Crystal	System	Method	Remark	Result
(0001) surface of β-Si₃N₄ bearing 6.0 chlorine atoms and 6.0 NH groups per square nanometer	reaction Cl* + RuO4 → RuO4Cl* (bound by one of its O in the place of that Cl), 1.50 nm² supercell, gas pressure 10 Pa	transition-state theory on r2SCAN+rVV10	this method missed its lab check on sticking probabilities; a lower path may exist	activation energy of the reaction from the adsorbed state, from the local Arrhenius slope at 250 °C 1.76 eV; log10 of the prefactor of the reaction from the adsorbed state in s⁻¹ at 250 °C 11.4; log10 of the rate constant from the adsorbed state in s⁻¹ at 250 °C -5.5; log10 of the back-reaction rate constant in s⁻¹ at 250 °C -0.9; log10(forward TOF / s⁻¹) at 250 °C, without the back reaction -14.6
bare Ru(0001)	reaction Ru(EtCp)2 → C14H17Ru* + H* (by C-H scission; Ru(EtCp)2 = bis(ethylcyclopentadienyl)ruthenium) at a full inhibitor layer of (tert-butyl)(dimethylamino)dimethylsilane (bound by SiMe2(tBu)(NMe2) → SiC8H20N* + ½ H2; 1.9 per nm²), 1.57 nm² cell, gas at 10 Pa	transition-state theory on rev-vdW-DF2//r2SCAN+rVV10	not checked against measurements; an unconfirmed saddle; the inhibitors move aside, over an unknown barrier; with estimated vibrations	activation energy of the reaction from the adsorbed state, from the local Arrhenius slope at 250 °C 1.86 eV; log10 of the rate constant from the adsorbed state in s⁻¹ at 250 °C -5.1; log10 of the back-reaction rate constant in s⁻¹ at 250 °C 7.1; log10 γ (γ = reaction probability per collision) at 250 °C -17.2
TiN(111), with a full layer of O in the places of the next N, and H on one O in three, carrying the product of O-H* + Ru(dmbd)(CO)3 → O-Ru(CO)3(dmbd·H)*	H2 adsorbed, A = 0.93 nm² per cell	RPBE//r2SCAN+rVV10	not checked against measurements; includes a rearrangement of the surface	energy of molecular adsorption, with negative values meaning bound -0.49 eV
a-SiO₂ with a surface OH coverage of 4.1 per nm²	reaction Ru(PhEt)(Et-chd) → Ru(PhEt)* + Et-chd (Ru(PhEt)(Et-chd) = (1-ethyl-1,4-cyclohexadiene)(ethylbenzene)ruthenium) at a full inhibitor layer of (dimethylamino)trimethylsilane (bound by SiMe3(NMe2) + H* → SiC3H9* + C2H7N; 2.8 per nm²), less one molecule per cell,, 1.45 nm² supercell, gas pressure 10 Pa	transition-state theory on ωB97M-V//r2SCAN+rVV10	not checked against measurements; a spectator ligand has slipped on or left its metal; from a constrained structure, not a true saddle; one patch of a glass that a learned potential made; the constraint may raise the top; the slab has a lower form; the true top may be higher; with estimated vibrations	log10(r_net / s⁻¹) per site at 150 °C, competing reactions neglected -22.4; log10(r_net / s⁻¹) per site at 250 °C, competing reactions neglected -18.5; log10(r_net / s⁻¹) per site at 350 °C, competing reactions neglected -15.9
a-HfO₂ with a surface OH coverage of 6.7 per nm²	tetrakis(dimethylamido)hafnium adsorbed on a full inhibitor layer of imidazole (bound by imidazole + OH* → C3H3N2* + H2O; 3.3 per nm²), A = 1.19 nm² per cell	r2SCAN+rVV10	one patch of a glass that a learned potential made	shortest hafnium–nitrogen distance, from the molecule to an inhibitor 2.50 Å; height of the precursor Hf atom above the topmost heavy atom of the undisturbed layer -0.3 Å; Bader charge of the adsorbate -0.01 e
a-Al₂O₃ with a surface OH coverage of 7.2 per nm²	reaction MoCl5 → MoCl4* + Cl* at a full inhibitor layer of 1,2-ethanedithiol (bound by ethanedithiol + OH* → C2H5S2* + H2O; 2.7 per nm²), 1.11 nm² supercell, gas pressure 10 Pa	transition-state theory on optB88-vdW//r2SCAN+rVV10	not checked against measurements; from a constrained structure, not a true saddle; one patch of a glass that a learned potential made; the product can fall back, so it assumes a further step that takes 1 s; the slab has a lower form; with estimated vibrations	log10(r_net / s⁻¹) per site at 250 °C, competing reactions neglected -10.1; log10(r_net / s⁻¹) per site at 400 °C, competing reactions neglected -10.9; log10(r_net / s⁻¹) per site at 550 °C, competing reactions neglected -11.4
clean Cu(111)	H2O adsorbed on a full inhibitor layer of benzenethiol (bound by PhSH → C6H5S* + ½ H2; 5.4 per nm²), A = 1.48 nm² per cell	RPBE//r2SCAN+rVV10	r2SCAN+rVV10 missed its lab check on layers' densities and losses; includes a rearrangement of the surface	energy of molecular adsorption, with negative values meaning bound 0.80 eV
bare W(110)	reaction WOCl4 → WOCl4* (between the inhibitors) at a full inhibitor layer of butanethiol (bound by BuSH → C4H9S* + ½ H2; 6.1 per nm²), less one molecule per cell,, 1.48 nm² cell, gas at 10 Pa	transition-state theory on optB88-vdW//r2SCAN+rVV10	not checked against measurements; a lower path may exist; from a constrained structure, not a true saddle; its electronic state is in doubt; the adsorbed precursor is ionized, so this holds only at about one per cell; the inhibitors move aside, over an unknown barrier; the reference layer relaxed to a lower form; the top may be a constrained point on the way into the layer; with estimated vibrations	activation energy of the reaction from the adsorbed state, from the local Arrhenius slope at 400 °C 0.31 eV; log10 of the rate constant from the adsorbed state in s⁻¹ at 400 °C 9.9
bare cubic TaN(100), distorted	reaction Ru(chd)(CO)3 → RuC9H8O3* (in which its C bonds to the surface's N; Ru(chd)(CO)3 = tricarbonyl(1,3-cyclohexadiene)ruthenium), 1.54 nm² cell, gas at 10 Pa	transition-state theory on optB88-vdW//r2SCAN+rVV10	r2SCAN+rVV10 missed its lab check on sticking probabilities; a structure isn't fully relaxed; its electronic state is in doubt; the ideal slab's distortion is peculiar to this cell; with estimated vibrations	log10 of the rate constant from the adsorbed state in s⁻¹ at 250 °C 2.0
hydroxylated monoclinic ZrO2(-111), with 4.5 bridging OH per nm², carrying the product of Ru(acac)2(CO)2 → Ru(acac)(CO)2* + acac*	reaction Ru(acac)(CO)2* + H2 → RuH(CO)2* + Hacac, 1.33 nm² cell	optB88-vdW//r2SCAN+rVV10	not checked against measurements; the precursor's own reaction is doubtful	final-state energy with products adsorbed, relative to reactants at infinite separation 1.23 eV; energy of the separated products relative to the separated reactants 1.83 eV; by-product desorption energy 0.60 eV
amorphous WO3 with 4.1 OH per nm² (a model of tungsten's native oxide), carrying the product of O-H* + Ru(C6H6)(chd) → O-Ru(C6H6)(chd·H)*	reaction Ru(C6H6)(chd·H)* + H2 → RuH(C6H6)* + chd·H2, A = 1.46 nm² per cell	HSE06-D3(BJ)//r2SCAN+rVV10	not checked against measurements; one patch of a glass that a learned potential made; other bonds change too; the gaseous product is hardly bound there	final-state energy with products adsorbed, relative to reactants at infinite separation 0.10 eV
Si₀.₅Ge₀.₅(100) with OH on each dimer's Si and H on its Ge, on alternate sides of the row	reaction Ge-H* + Ru(tmm)(CO)3 → Ge-Ru(CO)3(tmm·H)* (Ru(tmm)(CO)3 = tricarbonyl(trimethylenemethane)ruthenium), 1.22 nm² supercell, gas pressure 10 Pa	transition-state theory on optB88-vdW//r2SCAN+rVV10	r2SCAN+rVV10 missed its lab check on sticking probabilities; one random arrangement of the alloy	log10(r_net / s⁻¹) per site at 150 °C, competing reactions neglected -12.2; log10(r_net / s⁻¹) per site at 250 °C, competing reactions neglected -10.0; log10(r_net / s⁻¹) per site at 350 °C, competing reactions neglected -8.5; log10(r_net / s⁻¹) per site at 450 °C, competing reactions neglected -8.1